Computed values

At the MS-PBEl level, HfNi2Si2 [I4/mmm] shows a formation energy from the elements of -0.72 eV/atom.
At the PBEsol level, TiRhAl2 [P4/mmm] shows a theoretical band gap of 0.00 eV.
According to LAK, CsScSe2 [R-3m, rhombohedral] has an electron effective mass of 0.55 m0.
At the mBEEF level, V3Al [Pm-3n, cubic] (uniaxial strain ∥ [110]: +1.5%) (remark: doubtful: the cell isn't fully relaxed) shows an atomic volume of 13.5 Å3/atom.
At the PET-OMAD-S (machine-learned potential) level, Ga2Al2As3Bi [R3m, rhombohedral] shows an atomic volume of 24.8 Å3/atom.
According to PBEsol, AgH3NBr [P2_1/m, monoclinic] has a formation energy from the elements of -0.44 eV/atom.
According to PBEsol, Nb2MoCo [P4/mmm] (+1.2% uniaxial strain along [001]) has a lowest zone-centre optic mode frequency (negative when imaginary) of 113.3 cm⁻¹.
According to vdW-DF2, Nb4Co4Ga2BiSb [I-4, tetragonal] has a theoretical band gap of 0.72 eV.
At the mBEEF level, Ti6GaSb [Pm-3, cubic] shows an electronic density of states near the Fermi level (within about 0.2 eV) of 1.445 states/eV per atom.
At the PBEsol+D3 level, KNa2TlCl4 [P2/m, monoclinic] shows a formation energy from the elements of -1.90 eV/atom.
According to EAM (force field), Ta2Co3Ni [R-3m, rhombohedral] (remark: doubtful: the cell and its end members may not have kept one structure) has a formation energy referenced to the Fd-3m phases of TaCo2 and TaNi2 of 0.635 meV atom⁻¹.
According to LDA, NaCa2SbO [P4/mmm, tetragonal] has a bulk modulus K of 63 GPa.
According to LDA, MgAg2SnTe4 [I-4] has a lowest zone-centre optic mode frequency (negative when imaginary) of 24.97 cm⁻¹.
At the r²SCAN+rVV10 level, Ti2TaSn [P4/mmm, tetragonal] shows an electronic density of states near the Fermi level (within about 0.2 eV) of 0.633 states/eV per atom and a mean Fermi speed of 3.856 10⁵ m/s.
At the MACE-MPA-0 (machine-learned potential) level, Na2CdSnTe4 [I-4] shows a formation energy from the elements of -0.55 eV/atom.
At the AM05 level, Sr2YScAg2Se6 [Cm, monoclinic] (remark: doubtful: it includes the strain energy of another functional's geometry) shows a formation energy from the elements of -1.52 eV/atom.